Calculated properties

formula	system	theory	remark	min(a_pc, b_pc, c_pc) [angstrom]	b_pc (a_pc ≤ b_pc ≤ c_pc) [angstrom]	longest pseudocubic axis [angstrom]
Zn+Mo co-substituted ZrO2 with the tetragonal P42/nmc structure (cation-site fractions: 3.12% Zn, 3.12% Mo)	σ = 0, single SQS configuration, Zr30ZnMoO64	LDA	not checked against measurements	5.030	5.034	5.110
tetragonal (P42/nmc) HfO2 with Mn on 9.38% of the cation sites and compensating vacancies on 4.69% of the O sites	stress-free, one quasi-random Hf29Mn3O61 cell	HSE	not checked against measurements; the tetragonal cell is distorted, and is tetragonal only on average	5.084	5.092	5.094
tetragonal ZrO2:Ti (P42/nmc, Ti at 12.5% of cations)	coherent with the (001) plane of the polar phase at -2% biaxial strain, in its own most stable orientation, one SQS supercell (Zr28Ti4O64)	r2SCAN+rVV10	not checked against measurements	4.916	5.126	5.155
antipolar orthorhombic Pbca Hf0.5Zr0.5O2 with a samarium cation fraction of 12.5% and a compensating oxygen-vacancy concentration of 3.12% of O sites	σ = 0, single SQS configuration, Hf14Zr14Sm4O62	LDA	not checked against measurements	5.049	5.095	5.189
gadolinium- and fluorine-doped tetragonal HfO2 (space group P42/nmc) with Gd on 6.25% of the cation sites and F on 3.12% of the anion sites	σ = 0, single SQS configuration, Hf30Gd2O62F2	r²SCAN	not checked against measurements; the tetragonal cell is distorted, and is tetragonal only on average	5.092	5.109	5.221
tetragonal HfO2:Ti (P42/nmc, Ti at 12.5% of cations)	σ = 0, single SQS configuration, Hf28Ti4O64	r²SCAN	not checked against measurements; the tetragonal cell is distorted, and is tetragonal only on average	5.037	5.049	5.244
tetragonal (P42/nmc) Hf0.5Zr0.5O2 with La on 12.5% of the cation sites, Ge on 6.25% of the cation sites and compensating vacancies on 3.12% of the O sites	stress-free, one quasi-random Hf13Zr13La4Ge2O62 cell	LDA	not checked against measurements; the tetragonal cell is distorted, and is tetragonal only on average	5.071	5.116	5.145
Ga-doped polar orthorhombic Hf0.5Zr0.5O2 (Pca2₁) with Ga on 6.25% of cation sites and charge-compensating vacancies on 1.56% of O sites	coherent with the (001) plane of the polar phase at +1% biaxial strain, in its own most stable orientation, one SQS supercell (Hf15Zr15Ga2O63)	r²SCAN	not checked against measurements	5.017	5.089	5.316
monoclinic P21/c HfO2 with 3.12% cation-site Cd doping and 1.56% of O sites vacant for charge compensation	σ = 0, single SQS configuration, Hf31CdO63	LDA	not checked against measurements	5.057	5.143	5.227
non-polar orthorhombic (Pbcn) HfO2 with Al on 12.5% of the cation sites and compensating vacancies on 3.12% of the O sites, with the dopants filling adjacent cation planes in turn, normal to the polar phase's c axis	Hf28Al4O62 periodic cell, no epitaxial constraint, relaxed lattice	r2SCAN+rVV10	not checked against measurements	4.891	5.118	5.615
non-polar orthorhombic HfO2 (space group Pbcn) doped with 12.5 cat.% Al and charge-balanced by oxygen vacancies on 3.12% of oxygen sites	σ = 0, single SQS configuration, Hf28Al4O62	GGA-PBEsol	not checked against measurements	4.882	5.157	5.617
non-polar orthorhombic (Pbcn) HfO2 with Al on 6.25% of the cation sites and compensating vacancies on 1.56% of the O sites, with the dopants filling adjacent cation planes in turn, normal to the polar phase's b axis	Hf30Al2O63 periodic cell, no epitaxial constraint, relaxed lattice	r²SCAN	not checked against measurements	4.890	5.191	5.695
Pbca-phase Hf0.5Zr0.5O2:V (V on 12.5% of cation sites) with compensating cation vacancies on 3.12% of cation sites	σ = 0, single SQS configuration, Zr14Hf13V4O64	r²SCAN	not checked against measurements	4.977	5.075	5.229
t-ZrO2:Mg (P42/nmc) with 6.25% Mg on the cation sublattice and 3.12% charge-compensating V_O on the O sublattice	coherent with the (111) plane of the polar phase at -2% biaxial strain, in its own most stable orientation, one SQS supercell (Zr30Mg2O62)	GGA-PBEsol	not checked against measurements	5.061	5.070	5.127
Ti:HfO2 in the antipolar Pbca phase, 25 cation% Ti	σ = 0, single SQS configuration, Hf24Ti8O64	LDA	not checked against measurements	4.872	4.938	5.112
tetragonal Hf0.5Zr0.5O2:Ce (P42/nmc, Ce at 6.25% of cations)	coherent with the (001) plane of the polar phase at -1% biaxial strain, in its own most stable orientation, one SQS supercell (Hf15Zr15Ce2O64)	r²SCAN	not checked against measurements	5.028	5.121	5.233
non-polar orthorhombic (Pbcn) HfO2 with Zr on 25% of the cation sites, with the dopants filling adjacent cation planes in turn, normal to the polar phase's c axis	Hf24Zr8O64 periodic cell, no epitaxial constraint, relaxed lattice	GGA-PBEsol	-	4.924	5.201	5.707
non-polar orthorhombic (Pbcn) HfO2 with uncompensated vacancies on 1.56% of the O sites	Hf32O63 periodic cell, no epitaxial constraint, relaxed lattice	r2SCAN+rVV10	not checked against measurements	4.912	5.194	5.691
monoclinic (P21/c) HfO2 with uncompensated vacancies on 3.12% of the O sites	clamped to the polar phase's (111) plane at +2% biaxial strain, in its own lowest orientation, Hf32O62 cell	r²SCAN	not checked against measurements	4.935	5.109	5.306
antipolar orthorhombic Pbca ZrO2 with a gallium cation fraction of 6.25% and a compensating oxygen-vacancy concentration of 1.56% of O sites	σ = 0, single SQS configuration, Zr30Ga2O63	r²SCAN	not checked against measurements	5.037	5.098	5.248
tetragonal (P42/nmc) ZrO2 with Mn on 9.38% of the cation sites and compensating vacancies on 4.69% of the O sites	stress-free, one quasi-random Zr29Mn3O61 cell	HSE	not checked against measurements; an electronic state is unsure	5.079	5.082	5.142
monoclinic (P21/c) ZrO2 with N on 3.12% of the anion sites and compensating vacancies on 1.56% of the O sites	clamped to the polar phase's (001) plane at 0% biaxial strain, in its own lowest orientation, Zr32O61N2 cell	r²SCAN	not checked against measurements	5.075	5.281	5.325
P42/nmc Sr:ZrO2 (6.25% Sr on the cation sublattice, 3.12% compensating V_O on the O sublattice, dopants filling adjacent (010) cation planes in sequence, indexed in the polar-phase cell)	Zr30Sr2O62 periodic cell, no epitaxial constraint, relaxed lattice	r2SCAN+rVV10	not checked against measurements	5.131	5.137	5.151
m-HfO2 (space group P21/c) with substitutional Nb at 3.12% of cation sites and N at 1.56% of anion sites	σ = 0, single SQS configuration, Hf31NbO63N	GGA-PBEsol	not checked against measurements	5.092	5.171	5.272
tetragonal (P42/nmc) ZrO2 with Ti on 3.12% of the cation sites	stress-free, one quasi-random Zr31TiO64 cell	LDA	not checked against measurements	5.028	5.028	5.104
non-polar orthorhombic HfO2 (space group Pbcn) doped with 6.25 cat.% Gd and charge-balanced by oxygen vacancies on 1.56% of oxygen sites	σ = 0, single SQS configuration, Hf30Gd2O63	r2SCAN+rVV10	not checked against measurements	4.970	5.197	5.630
antipolar orthorhombic (Pbca) HfO2 with Sc on 12.5% of the cation sites and compensating vacancies on 3.12% of the O sites	stress-free, one quasi-random Hf28Sc4O62 cell	GGA-PBEsol	not checked against measurements	5.000	5.062	5.204
Mg+W co-substituted ZrO2 with the tetragonal P42/nmc structure (cation-site fractions: 3.12% Mg, 3.12% W)	σ = 0, single SQS configuration, Zr30MgWO64	r²SCAN	not checked against measurements	5.091	5.093	5.251
P21/c monoclinic HfO2 doped with Si on 6.25% of cation sites, dopants filling adjacent cation planes in turn, planes normal to b of the polar phase	Hf30Si2O64 periodic cell, no epitaxial constraint, relaxed lattice	LDA	not checked against measurements	5.032	5.081	5.255
monoclinic (P21/c) Hf0.5Zr0.5O2 with Ti on 6.25% of the cation sites	clamped to the polar phase's (111) plane at +1% biaxial strain, in its own lowest orientation, one quasi-random Hf15Zr15Ti2O64 cell	r²SCAN	not checked against measurements	4.928	5.098	5.291
monoclinic P21/c HfO2 with 18.8% cation-site Yb doping and 4.69% of O sites vacant for charge compensation	σ = 0, single SQS configuration, Hf26Yb6O61	r2SCAN+rVV10	not checked against measurements	5.157	5.188	5.301
monoclinic P21/c HfO2 with 6.25% cation-site Cd doping and 3.12% of O sites vacant for charge compensation	σ = 0, single SQS configuration, Hf30Cd2O62	GGA-PBEsol	not checked against measurements	5.118	5.162	5.296